First-principles data

r²SCAN predicts that O6 Ru2 Zr1 (P-31m, #162) has a density of 6.33 g/cc, a formation energy ΔE<sub>cp</sub> relative to the most competing phases of 125 meV/atom and an E<sub>coh</sub> per atom of 5.84 eV per atom. r²SCAN predicts that Sb3 Sn1 Sr1 Y1 (P-3m1, #164) has a density of 5.73 g/cc, a formation energy ΔE<sub>cp</sub> relative to the most competing phases of 101 meV/atom, an E<sub>coh</sub> per atom of 3.58 eV per atom and a N(E<sub>F</sub>) of 0.39 per eV per atom. r²SCAN gives O6 Ru1 Si2 (C2, #5) a density of 3.30 g/cc, a formation energy ΔE<sub>cp</sub> relative to the most competing phases of 324 meV/atom and an E<sub>coh</sub> per atom of 5.72 eV per atom. r2SCAN+U predicts that NiPd2O5 (P-3) has a density of 7.04 g/cc and a formation energy ΔE<sub>cp</sub> relative to the most competing phases of 33 meV/atom.